rev-vdW-DF2 run on α-cristobalite SiO2(101) slab bearing 4.9 single silanols (≡Si-OH) per square nanometer of surface, band of the umbrella of CH3 bonded to C (one mode per cell) at the reacting site after the step O-H* + Si(nPr)Cl3 → O-Si(nPr)Cl2* + HCl, supercell cross-section 1.6 nm² (remark: such values missed their lab check in r2SCAN+rVV10; the product may have lower forms) finished: harmonic vibrational frequency = 1359 cm⁻¹
r2SCAN+rVV10 run on (2×1)-reconstructed Si(100) surface with each dimer atom capped by a single H, band of the rock of CH3 bonded to C (mixed with the rock of CH2 bonded to two C; rock of CH2 bonded to C and Si; the lower in wavenumber of 2 such; one mode per cell) at the reacting site after the step Si-H* + Si(nPr)(OMe)3 → Si-Si(nPr)(OMe)2* + MeOH, supercell cross-section 1.2 nm² (remark: the product may have lower forms) finished: harmonic vibrational frequency = 794 cm⁻¹
r2SCAN+rVV10 run on hydroxylated α-Al2O3(0001) slab bearing 15.3 bridging OH per square nanometer of surface, band of the bend of OH bonded to two Al (the 2nd highest in wavenumber of 3 such; one mode per cell) at the reacting site before the step O-H* + HfCl4 → O-HfCl3* + HCl, supercell cross-section 1.4 nm² (remark: such values missed their lab check in r2SCAN+rVV10; less sure, as it couples to atoms that were held) finished: harmonic vibrational frequency = 811 cm⁻¹, harmonic wavenumber after deuteration (H → D) = 641 cm⁻¹
r2SCAN+rVV10 run on β-Si3N4(0001) surface terminated with 6.0 NH2 and 6.0 NH per nm², gain peak (mostly the antisymmetric N-H stretch of hydrogen-bonded NH2 bonded to Hf and Si) in the infrared difference spectrum (after less before, reacting groups only, field normal to the surface, 20 cm-1 line width) of the step N-H* + Hf(OMe)4 → N-Hf(OMe)3* + MeOH, supercell cross-section 1.5 nm² (remark: such values missed their lab check in r2SCAN+rVV10; the product may have lower forms) finished: harmonic vibrational frequency = 3505 cm⁻¹